Calculated properties

formula  symmetry  method  density of states N(E) averaged over approximately E_F ± 0.2 eV [states/eV per atom]
AlPt2Cu5  C2/m, #12  r²SCAN  0.303